Within TASK, a substitutional carbon defect (C_Si) near the SiO$_{2}$-on-SiC interface (4H polytype, (11-20) plane) (2.3 Å on the 4H-SiC side of interface 1) (remark: one site in one model; one charge is only metastable; the same calculation in HSE06 missed its lab check) is found to have an E(+1/0) − E$_{V}$ in terms of the 4H-SiC valence band edge of -0.59 eV.